Formula & Space group & Functional & Result \\
\hline
Nb2Ta2Cu2O11 & C2/c, no. 15 & r2SCAN+U & bulk modulus 180 GPa \\
Ti2PbBaO6 & I4mm, no. 107 & r²SCAN & E_form -2.97 eV atom⁻¹ \\
WYN3 & Pna21, no. 33 & r2SCANh, of the electrons alone, at long wavelengths & birefringence Δn 0.217; refr. index 3.161 \\
Ti2K2Cs4O7 & P21/c, no. 14 & HSE06 & computed band gap Eg 5.03 eV \\